According to GGA-PBE, selenium replacing nitrogen (SeN) (next to 2 In and 4 Sc) in monoclinic ordered Sc0.8In0.2N (C2/m) (substituted fraction x = 1/15) has a calculated maximum gap around the Fermi energy of 0.684 eV and a calculated energy gap between occupied and unoccupied states of 0.000 eV.

According to GGA-PBEsol, trigonal YLu2F9 (P-3m1) (remark: doubtful) has a calculated maximum gap around the Fermi energy of 7.529 eV and a calculated energy gap between occupied and unoccupied states of 7.529 eV.

At the GGA-PBE level, bromine replacing sulfur (BrS) in a sheet of HfS2 (substituted fraction x = 1/24) shows a calculated maximum gap around the Fermi energy of 1.426 eV and a calculated energy gap between occupied and unoccupied states of 0.000 eV.

According to r²SCAN, Ta substituting for Zr in monoclinic ZrO2 (P21/c) (25% Ta) has a calculated maximum gap around the Fermi energy of 3.507 eV and a calculated energy gap between occupied and unoccupied states of 0.000 eV. As measured, undoped ZrO2 (monoclinic, P21/c) has a band gap of 5.83 eV (direct).

According to PBE0, a neutral native nitrogen interstitial (N_i) in monoclinic YSc3AlN5 (Cm) (supercell size: 30 atoms) (remark: doubtful: the run may have ended in a false, metastable or unconverged electronic or spin state) has a calculated maximum gap around the Fermi energy of 0.243 eV, a calculated energy gap between occupied and unoccupied states of 0.000 eV, a cell spin magnetic moment of 0.500 Bohr magnetons and a highest spin moment of any atom of 0.123 Bohr magnetons.

At the PBEsol+D3(BJ) level, indium replacing beryllium (InBe) in orthorhombic Cd3BeS2Se2 (Cmm2) (substituted fraction x = 1/4) shows a calculated maximum gap around the Fermi energy of 0.890 eV and a calculated energy gap between occupied and unoccupied states of 0.000 eV.

At the DFT-LDA level, monoclinic AgCd2CCl (Pm) shows a calculated maximum gap around the Fermi energy of 1.063 eV and a calculated energy gap between occupied and unoccupied states of 1.063 eV.

At the GGA-PBE level, lead replacing indium (PbIn) (site 2 of 2) in trigonal In2GaP3 (P3m1) (substituted fraction x = 1/8) shows a calculated maximum gap around the Fermi energy of 0.348 eV and a calculated energy gap between occupied and unoccupied states of 0.000 eV.

At the GGA-PBE level, cadmium replacing gallium (CdGa) (site 2 of 2) in trigonal InGa2Al3N6 (P3m1) (substituted fraction x = 1/6) shows a calculated maximum gap around the Fermi energy of 1.341 eV and a calculated energy gap between occupied and unoccupied states of 0.000 eV.

According to HSEsol, selenium replacing sulfur (SeS) (site 3 of 6) in trigonal Cd5ZnS6 (P3m1) (substituted fraction x = 1/18) has a calculated maximum gap around the Fermi energy of 2.056 eV and a calculated energy gap between occupied and unoccupied states of 2.056 eV.

According to PBE0@PBE, monoclinic GaAl5As6 (Cm) has a calculated maximum gap around the Fermi energy of 2.924 eV and a calculated energy gap between occupied and unoccupied states of 2.924 eV.

At the HSE06@PBE level, 8H-ZnS shows a calculated maximum gap around the Fermi energy of 3.191 eV and a calculated energy gap between occupied and unoccupied states of 3.191 eV. In the lab, it shows a band gap of 3.83 eV (8H).

According to PBE0, monoclinic Al4BAs5 (Cm) has a calculated maximum gap around the Fermi energy of 1.842 eV and a calculated energy gap between occupied and unoccupied states of 1.842 eV.

At the mBJ level, Na substituting for Mg (12-fold site) in Mg3Al2N4 (C2/c) (8.33% Na) shows a calculated maximum gap around the Fermi energy of 3.672 eV and a calculated energy gap between occupied and unoccupied states of 0.000 eV.

According to PBE+D3(BJ), orthorhombic GaAl6SiAs8 (Pmm2) (distant pair) has a calculated maximum gap around the Fermi energy of 1.090 eV and a calculated energy gap between occupied and unoccupied states of 0.000 eV.

According to vdW-DF-cx, Al3NO3 (R-3m) has a calculated maximum gap around the Fermi energy of 4.177 eV and a calculated energy gap between occupied and unoccupied states of 4.177 eV.